DFT results

FeF4 (P21/c) by r2SCAN+U+rVV10 -> energy above the convex hull 27 meV per atom, mass density 3.70 g/cm³
MoLiNa2Cl6 (R3) by r2SCAN+U shifted to the HSE06 gap -> threshold energy for direct absorption of 1 per micrometer 4.05 eV, calculated energy difference ΔE (absorption onset minus band gap) 0.40 eV, threshold energy for direct absorption of 10 per micrometer 5.12 eV, direct contribution to the absorption coefficient at 589 nm 0.00 per μm, ideal PCE at 0.5 μm absorber thickness (direct transitions only) 0.0 %
Ni4Y3 (Immm) by r²SCAN -> bulk modulus 91 GPa
NiZnSiO4 (Cmcm) by r2SCAN+U -> minimum silicon–oxygen bond distance d_min 1.62 Å, minimum zinc–oxygen bond distance d_min 1.90 Å, minimum nickel–oxygen bond distance d_min 2.04 Å
V2HgO6 (Pbca) by r²SCAN -> modulus of rigidity (G) 47.0 GPa, Young's modulus (Y) 122 GPa, transverse contraction ratio 0.30, mass density 6.26 g/cm³, modulus of hydrostatic compression 96.3 GPa, universal anisotropy 0.64
Zr3B4 (Immm) by r²SCAN -> bulk resistivity times mean free path along the axis where the product is largest 25.1 ×10⁻¹⁶ Ω m², transport spin polarisation 3 %
CaNi2Cu (R3m) by r²SCAN -> optical absorption per unit volume of a small spherical particle in water between 400 and 700 nm 16 μm²/μm³, optical absorption per unit volume of a small spherical particle in water between 700 and 1350 nm 5.6 μm²/μm³
Al3AgPt4La2 (P-4m2) by r²SCAN -> Ag 4d PDOS per atom integrated over occupied states 9.8, mean energy of the filled silver 4d states measured from the Fermi level -5.19 eV, Al 3p PDOS per atom integrated over occupied states 2.1, mean energy of the filled aluminum 3p states measured from the Fermi level -3.35 eV
Ca6Mg5Al2Si11O36 (P1) by r²SCAN -> calculated band gap 5.8 eV
Pt2PdRh8 (C2/m) by r²SCAN -> imaginary part of the dielectric constant due to interband transitions at 3 eV 15, imaginary part of the dielectric constant due to interband transitions at 5 eV 4.1
ReFeF6 (C2/m) by r2SCAN+U -> iron site moment 3.48 Bohr magnetons, rhenium site moment -1.46 Bohr magnetons
Cu5Mg7La (Imm2) by r²SCAN -> formation enthalpy -0.1 eV per atom